Simulation summary

formula  space group  case  theory  remark  result
(001) Ag₃Te₂ surface  P-42₁m  10.2 Å film  HSE03  doubtful: it includes the strain energy of another functional's geometry  surface formation energy 0.20 J/m²
Sc4Ge2O  I4/mmm  (100) surface, 4.1 Å film  r²SCAN+rVV10  -  density of states N(E) averaged over approximately EF ± 0.2 eV 1.406 states/eV per atom
In₈Ge₂Sb₄SeS  Amm2  -  PET-OMat-S (machine-learned potential)  -  V/N 33.3 Å³ per atom
(10-11) Mo₂W₂Nb₃ surface  R-3m  7.7 Å film  DFT-HSE06  -  density of states N(E) averaged over approximately EF ± 0.2 eV 0.700 states/eV per atom
(100) PdSrSb surface  I4₁md  9.0 Å film  DFT-r2SCAN  -  avg. NN distance rNN 2.806 Å; film thickness measured between the outermost atomic centers 7.077 Å; smallest interatomic separation 2.560 Å
(001) RbBS₃ surface  P2₁/c  11.2 Å film  HISS  doubtful: it includes the strain energy of another functional's geometry  surface formation energy 0.34 J/m²
Al₅Ag  P-3m1  Si-for-Al substitution (site 1 of 3), 1 in 20  TM  doubtful: it includes the strain energy of another functional's geometry  energy of substitution 0.25 eV
Sc2C  P-3m1  (10-10) surface, 5.7 Å film  DFT-HSE06  -  density of states N(E) averaged over approximately EF ± 0.2 eV 0.824 states/eV per atom
Rb₄SeTe  R-3m  -  DFT-HSE06  -  computed maximum gap around the Fermi energy 2.557 eV; computed occupied-unoccupied gap 2.557 eV
(010) Mo₂WGe₆ surface  Immm  12.3 Å film  DFT-PBEsol  -  density of states N(E) averaged over approximately EF ± 0.2 eV 0.679 states/eV per atom
(110) Mg₂STe surface  I-42d  6.4 Å film  DFT-HSE06  -  computed E_gap 3.30 eV
W₂Ti  I4/mmm  -  PET-OMAD-S (machine-learned potential)  -  V/N 15.7 Å³ per atom